Formula  Case  Functional  Remark  ⁷¹Ga NMR quadrupolar coupling parameter C_Q [MHz]
amorphous Ga-Zn mixed oxide with a molar Ga-to-Zn ratio of 5:1  Ga atom (bonded to 4 O; 3.84 Å from the defect) at an O vacancy (charge +2; the missing O was bonded to 2 Ga and 1 Zn; nearest metals Ga at 2.0 Å, Ga at 2.1 Å, Zn at 2.5 Å, Ga at 3.6 Å and Zn at 3.7 Å)  LAK on r²SCAN geometries  such values missed their lab check; a learned potential made the glass  -20.6